DFT results

Ba3CaMg2 (P4/mmm) was studied in DFT-r2SCAN, where its atomic volume equals 46 A^3/atom.